Calculated properties

We ran LDA on the (010) facet of Ti2NiAs (space group #11) (d_slab = 7.1 Å) and found that its density of states within about 0.2 eV of the Fermi level is 1.152 states/eV per atom.
When Ni2PdSn4 (space group #1) is calculated with HSE (remark: doubtful: it includes the strain energy of another functional's geometry), the energy of mixing from Ni3Sn4 and Pd3Sn4 in the C2/m structure is 13.94 meV/atom.
We ran r²SCAN on La2Pd4AgGa3 (space group #115) (remark: doubtful: the k-mesh, or the interpolation on it, may be too coarse) and found that its density of states within about 0.4 eV of the Fermi level is 0.534 states/eV per atom.
When Zr2Sb (space group I4/mmm) is calculated with HSE, the calculated band gap is 0.00 eV.
We ran HSEsol on the (110) facet of NaCaCoH6 (space group #216) (d_slab = 7.3 Å) and found that its electron affinity is 2.17 eV.
When the (100) surface of CaMnF6 (space group C2/m) (3.9 Å film) is calculated with HSE, the electron affinity is 5.29 eV.
When AuPd4Sn (space group #6) is calculated with GGA-PBEsol, the calculated band gap is 0.00 eV.
When Sr2Au2Bi (space group Cmmm) is calculated with PET-OMat-S (machine-learned potential), the volume is 29.3 Å³ per atom.
When YCo2Ir3 (space group Cmmm) is calculated with GGA-PBEsol, the density is 14.28 g/cm³, the mean distance to the nearest neighbour is 2.531 Å, the lattice constant a is 4.894 Å, the lattice constant b is 9.007 Å, the lattice constant c is 4.134 Å and the mean distance from Co to its 6 nearest neighbours is 2.458 Å.
When Mo3InS3 (space group P63/m) is calculated with PET-MAD-S 1.6 (machine-learned potential), the bulk modulus is 41 GPa.
We ran GGA-PBEsol on Ga9Al16Pb2P18As9 (space group #8) (near configuration) and found that its shortest distance between the two Pb atoms is 4.102 Å.
When SrNa2SeS (space group #12) is calculated with LDA (remark: doubtful: it includes the strain energy of another functional's geometry), the formation energy is -1.53 eV per atom.
When ordered GaP0.5Sb0.5 (space group #31) is calculated with vdW-DF2, the formation energy is -0.22 eV per atom.
When the neutral Zn(i) defect in ordered Cd0.75Zn0.25S (space group #160) (vs. pure elements, 32 atoms/cell) is calculated with r2SCAN+rVV10, the formation energy is 2.82 eV.
When the neutral Y(i) defect in Y4SbAsSe2 (space group #10) (32-atom supercell) is calculated with r²SCAN, the largest shift of a host atom is 0.624 Å.
When a (010) slab of IrCo (~8 Å slab cut parallel to the {0001} planes of the hexagonal parent structure) is calculated with BEEF-vdW, the magnetic moment is 0.82 μB per atom.